| compound | symmetry | method | N(E_F) including spin-orbit coupling [per eV per atom] |
|---|---|---|---|
| hexagonal HfZnGa | P6_3/mmc | r²SCAN | 0.32 |
| hexagonal Sc3Zr2Bi3 | P6_3/mcm | r²SCAN | 0.46 |
| tetragonal La4Cu3Bi8 | P-4m2 | r2SCAN+rVV10 | 0.37 |
| monoclinic Ba3IrCl2 | C2/m | r2SCAN+rVV10 | 0.66 |